Calculated properties

## tetragonal ordered Ta0.5Nb0.5CoAl2 (space group P-4m2)
PET-OMat-S (machine-learned potential) results
C44: 45.89 GPa
ν_VRH: 0.349
polycrystalline longitudinal elastic wave velocity vl: 5.100 km s⁻¹
transverse elastic wave velocity in the polycrystal: 2.454 km s⁻¹
elastic Debye temperature θD: 335.3 K